Computed values

1. CaBe2As2 (P-3m1), (0001) surface: r2SCAN meta-GGA γ_surf 0.6 J/m²
2. MgAs2O6 (P-31m), (11-22) surface: r2SCAN meta-GGA γ_surf 1.1 J/m²
3. (10-1)-oriented β-calcium orthosilicate surface (P21/c): r2SCAN meta-GGA γ_surf 0.9 J/m²
4. (101)-oriented In5Ni surface (Pmma), spin-paired calculation: r2SCAN meta-GGA γ_surf 0.6 J/m²
5. (11-22)-oriented arsenic(V) fluoride surface (P63/mmc): r2SCAN+rVV10 γ_surf 0.1 J/m²
6. (100)-oriented SnGa2GeS6 surface (Fdd2): r2SCAN+rVV10 γ_surf 0.5 J/m²
7. (112)-oriented Pd2Ti surface (I4/mmm): r2SCAN meta-GGA γ_surf 1.8 J/m²
8. (30-31)-oriented Ho3LiGeS7 surface (P63): r2SCAN meta-GGA γ_surf 0.8 J/m²
9. (11-2)-oriented V4Ni2O9 surface (Cc): r2SCAN meta-GGA γ_surf 1.3 J/m²
10. Zr2CoGe2 (C2/m), (31-1) surface: r2SCAN meta-GGA γ_surf 1.7 J/m²
11. (116)-oriented Fe7Mn surface (I4/mmm): r2SCAN meta-GGA γ_surf 2.3 J/m²
12. Ho4NiRh3 (Pmmm), (010) surface, no spin: r2SCAN meta-GGA γ_surf 1.4 J/m²